r²SCAN gives In₃NP₂ [Pm, No. 6] (-0.8% (001) biaxial strain) an out-of-plane strain normal to (001) of 0.464 %.
GGA-PBEsol predicts that Cs2Cu2TiSe4 [P42/mcm] (-1% biaxial strain in the (001) plane) has an out-of-plane strain normal to (001) of 0.906 %.
GGA-PBEsol predicts that RuPd₂NiGe₂ [P-4m2, No. 115] (-0.5% (001) biaxial strain) has an out-of-plane strain normal to (001) of 0.547 %.
GGA-PBEsol predicts that LiCuIn₂Te₄ [I-4, No. 82] (+3% (001) biaxial strain) has an out-of-plane strain normal to (001) of -3.576 %.
GGA-PBE gives Ca₂Cu₆P₅ [I4/mmm, No. 139] (+1% (001) biaxial strain) (remark: doubtful) an out-of-plane strain normal to (001) of -0.851 %.
GGA-PBEsol predicts that Sr₂HfTiO₆ [P4/mmm, No. 123] (-1.6% (001) biaxial strain) has an out-of-plane strain normal to (001) of 0.834 %.
r²SCAN gives chalcopyrite cadmium germanium arsenide (+0.75% (001) biaxial strain) an out-of-plane strain normal to (001) of -0.896 %.
GGA-PBE gives Sr₂Ti₂Sb₂OF₂ [I4/mmm, No. 139] (+1% (001) biaxial strain) an out-of-plane strain normal to (001) of -1.085 %.
GGA-PBEsol predicts that Co2HfSi2 [I4/mmm] (-1.6% biaxial strain in the (001) plane) has an out-of-plane strain normal to (001) of 1.218 %.
GGA-PBEsol gives CdF₂ (cadmium(II) fluoride) [P4₂/mnm, No. 136] (+1.2% (001) biaxial strain) an out-of-plane strain normal to (001) of -1.171 %.
GGA-PBEsol gives HfNi₂Si₂ [I4/mmm, No. 139] (-1% (001) biaxial strain) an out-of-plane strain normal to (001) of 1.091 %.
GGA-PBE predicts that C16 Zr₂Ni [I4/mcm, No. 140] (+3% (001) biaxial strain) has an out-of-plane strain normal to (001) of -3.043 %.
GGA-PBEsol gives Mn2Fe2Co10NiPd [I4/mmm] (+1% biaxial strain in the (001) plane) an out-of-plane strain normal to (001) of -1.162 %.
GGA-PBEsol predicts that RuO2 [P42/mnm] (-2.4% biaxial strain in the (001) plane) has an out-of-plane strain normal to (001) of 1.766 %.
GGA-PBEsol gives NaYBi₆ [P4/mmm, No. 123] (-3% (001) biaxial strain) an out-of-plane strain normal to (001) of 3.995 %.
GGA-PBEsol gives Ti3Ta2Ru4Cu [P4mm] (-0.8% biaxial strain in the (001) plane) an out-of-plane strain normal to (001) of 0.767 %.